In$_{2}$Al$_{5}$Ga$_{3}$N$_{10}$ (space group Pm, #6) by MACE-MPA-0+D3(BJ) (machine-learned potential) => formation energy -0.66 eV atom⁻¹
ordered ZrSi$_{0.5}$Ge$_{0.5}$ (space group Pmn2$_{1}$, #31), Ga substitutional on Si, 12.5% Ga doping by PBEsol => D(E) averaged from about 0.4 eV below to about 0.4 eV above E$_{F}$ 0.317 states/eV per atom
Mg$_{2}$HgZnS$_{4}$ (space group Pm, #6) by PBEsol => volume per atom 22.3 Å³/atom
Cu$_{2}$Al$_{3}$ (space group P$\bar{3}$m1, #164), Pt substitutional on Cu, site fraction 1/12 by rVV10 (remark: doubtful: it includes the strain energy of another functional's geometry) => substitution energy E$_{sub}$ -2.08 eV
K2NaCl3 (space group I4/mmm), (110) surface, 12.4 Å film by PBE => average distance from each atom to its closest neighbor 2.933 Å, film thickness (nucleus to nucleus) 9.500 Å, smallest interatomic separation 2.799 Å
FeNiB$_{2}$ (space group Pmn2$_{1}$, #31), (010) facet, slab thickness = 15.6 Å by PBEsol (remark: doubtful: it includes the strain energy of another functional's geometry) => specific surface energy 2.81 J m⁻²
HfNiSi (space group F-43m), (110) surface, 4.0 Å film by PBEsol => electron affinity (EA) 3.76 eV
ordered W$_{0.5}$Mo$_{0.5}$O$_{3}$ (space group Pm, #6), vanadium substitutional on W, site fraction 1/4 by rVV10 => lattice parameter along the a axis 3.829 Å, b-axis length 3.736 Å, c-axis lattice parameter 7.350 Å, mean distance between the dopant and its 5 nearest neighbours 1.861 Å, ΔV/V (per-atom volumes) -0.607 %